PBEsol gives GaInN₃Sc (P3m1) an electron effective mass of 0.37 m₀. WC predicts that Ge₂O₆Sn (C2) has an electron effective mass of 0.59 m₀.